First-principles data

Compound; Symmetry; System; Method; Result
Rb2Zn2OSeS; Cm, no. 8; -; DFT (PBEsol); low-frequency dielectric constant 10.0
Au3VTe4; P-43m; on the lattice of Ag3VTe4; DFT (LDA); lowest Γ-point phonon frequency excluding acoustic modes (imaginary reported as negative) 37.85 cm^-1
LaCoNiB2; I-4m2; -; hybrid DFT (HSE06); bulk modulus B 144 GPa
Ba4SbI5; C2/m, no. 12; -; hybrid DFT (HSE06); theoretical bandgap 2.07 eV
Ba3Sr3SSe3Te2; Cm, no. 8; -; DFT (r2SCAN); "harmonic mean of the directional hole effective masses 0.514 m_e; max. Γ phonon freq. (computed cell) 186.8 cm^-1; formation energy referenced to the C2/m phases of Ba6SSe3Te2 and Sr6SSe3Te2 5.913 meV per atom"
intermetallic Ni5Ag; P4/mmm, no. 123; -; EAM (force field); bulk modulus B 132 GPa
intermetallic TaMoCo2; Cmmm, no. 65; -; r2SCAN-L; average volume per atom 13.4 Å³/atom
ordered Ga0.2Al0.8Sb; I-4, no. 82; -; DFT (PBEsol); average volume per atom 29.1 Å³/atom